Simulation summary

GdMg<sub>7</sub>Rh<sub>2</sub> (No. 10) / DFT-r2SCAN / maximum local magnetic moment 7.11 Bohr magnetons / J<sub>s</sub> 0.00 T / magnitude of the spin polarisation P at the Fermi energy 0.0 % / magnetic energy difference ΔE = E<sub>other</sub> − E<sub>FM</sub> (lowest-energy other order) -4 meV per magnetic atom